{"formula": "reaction W(Cp)* + O* → W(cyclo[CCHCHCHCH])* + OH* on W(110)", "xc": "RPBE//rev-vdW-DF2", "activation barrier from the separately adsorbed reactants [eV]": 1.76}
{"formula": "gaseous Mo(iPrCp)", "case": "name: (isopropylcyclopentadienyl)molybdenum", "xc": "ωB97M-V//ωB97X-D3(BJ)", "Mo 5s share of the extra electron's orbital in the relaxed anion [%]": 73, "Mo 4d share of the extra electron's orbital in the relaxed anion [%]": 13, "share of the extra electron's orbital in the relaxed anion that lies outside the free atoms' occupied shells [%]": 9, "root-mean-square radius of the extra electron's orbital in the relaxed anion [Å]": 2.4}
{"formula": "surface reaction Si₃H₈_ads + Cl_ads → SiH₃SiH₂SiH₂_ads + HCl_ads on Si-terminated CoSi₂(111)", "xc": "harmonic transition-state theory on rev-vdW-DF2", "remark": "this method missed its lab check on barriers; a pose with a barely broken bond is lower; a lower path, on which other bonds change too, may exist; DFT didn't follow the whole path", "log10 of the backward rate constant in s⁻¹ (300 °C, per site at unit coverages)": 4.7}
{"formula": "bare Cu(111)", "case": "C atom (bonded to 2 H, N and C) of intact adsorbed BuNH2, coverage 1.14 per nm²", "xc": "PBEsol ΔSCF on r²SCAN+rVV10 geometries", "remark": "not checked against measurements; the hole is probably overscreened in this small cell", "core-level C 1s binding-energy shift (relative to C bonded to 2 H, N and C in gaseous BuNH2, after adding the adsorbate-free surface's work function) [eV]": -0.49}
{"formula": "Mg2Ni3P", "sg": "R-3m", "xc": "DFT (r2SCAN)", "remark": "not checked against measurements", "share of the projected density of states at the Fermi level (P p orbitals) [%]": 11, "share of the projected density of states at the Fermi level (P d orbitals) [%]": 1}
{"formula": "an α-In2Se3-type monolayer of Ga2Se3", "case": "lowest form kept from a search in a 2×2 cell, on the polar form's lattice, space group P1", "xc": "r²SCAN+rVV10", "remark": "not checked against measurements; only roughly relaxed, and may have returned to the polar or another known form", "energy relative to the polar form [meV per 5-atom cell]": 27.00, "magnitude of the electrostatic potential step across it [V]": 0.480, "thickness between its outer atomic planes [Å]": 6.98}
{"formula": "amorphous In-Zn oxide (In:Zn = 5:1)", "case": "O atom (bonded to 4 In at 2.10 to 2.35 Å), defect-free, quenched sample 1", "xc": "r²SCAN with semicore states", "remark": "such values missed their lab check; a learned potential made the glass", "quadrupole coupling C_Q of ¹⁷O [MHz]": -3.04}
{"formula": "pristine (001) facet of C54-type TiSi₂", "case": "C atom (bonded to O and W; C-O 1.14 Å, C-W 2.08 Å) of intact adsorbed W(CO)6, surface coverage 0.64 nm⁻²", "xc": "r²SCAN ΔSCF on r²SCAN+rVV10 geometries", "remark": "its lab check passed, but had no case like this; the thin slab distorts; the surface is metastable, as it has a lower form; at best metastable, as a reacted form is lower", "core-level C 1s binding energy (from the Fermi level, calibrated to one measured line) [eV]": 286.33}
{"formula": "gaseous Pd(allyl)⁺", "case": "singlet, cation of: (allyl)palladium", "xc": "ωB97X-D3(BJ)", "zero-point energy [eV]": 1.945}
{"formula": "gaseous SiFBrI2", "case": "name: bromofluorodiiodosilane", "xc": "ωB97X-D3(BJ)", "Hirshfeld charge on the Si atom [e]": 0.29, "Hirshfeld charge on the F atom [e]": -0.18, "Hirshfeld charge on the Br atom [e]": -0.06, "Hirshfeld charge on each I atom [e]": -0.03}
{"formula": "gaseous Bi(SH)⁺", "case": "doublet, cation of: (sulfanyl)bismuth", "xc": "ωB97X-D3(BJ)", "Bi-S distance [Å]": 2.364}
{"formula": "gaseous dimethyl ether (Me2O)", "case": "O atom (bonded to 2 C), isolated molecule", "xc": "r²SCAN+rVV10", "bond length O-C [Å]": 1.41}
{"formula": "H/Si(110) (H-capped everywhere but the reacting site)", "case": "band of the Si-H stretch of SiH3 bonded to Si (2 modes per cell) at the reacting site after the step Si2H6(g) → Si2H5* + H* (at two bonded surface atoms (bare Ge and bare Ge)), in-plane cell area of 1.3 nm²", "xc": "rev-vdW-DF2", "remark": "not checked against measurements; the product may have lower forms", "infrared intensity (per cell, field normal to the surface) [km/mol]": 69}
{"formula": "HCHO adsorbed on the Al/Co termination of CoAl(110)", "xc": "RPBE//rev-vdW-DF2", "remark": "the same calculation in rev-vdW-DF2 missed its lab check on binding energies", "harmonic free energy of adsorption at 10 Pa (200 °C) [eV]": 0.40, "harmonic free energy of adsorption at 10 Pa (300 °C) [eV]": 0.67, "harmonic free energy of adsorption at 10 Pa (400 °C) [eV]": 0.93}
{"formula": "BMe3 adsorbed on α-quartz SiO2(0001) with 9.7 geminal silanols per nm²", "case": "molecularly adsorbed at 0.70 per nm²", "xc": "RPBE-D3//r²SCAN+rVV10", "remark": "the same calculation in r2SCAN+rVV10 missed its lab check", "adsorption energy (negative if bound) [eV]": -0.33}
{"formula": "Si_Ni substitution at the Σ3 (111)[11̄0] STGB in CsCl-type NiAl", "case": "3.52 at/nm² of solute", "xc": "r²SCAN + Landauer transport", "remark": "this method missed its lab check on pure metals' clean boundaries; may not be converged", "specific resistance added to the clean boundary's [fΩ m²]": 0.38, "specific resistance [fΩ m²]": 1.08, "mean electron reflection probability [%]": 53.9, "Landauer conductance per area [×10¹⁵ S/m²]": 0.4991}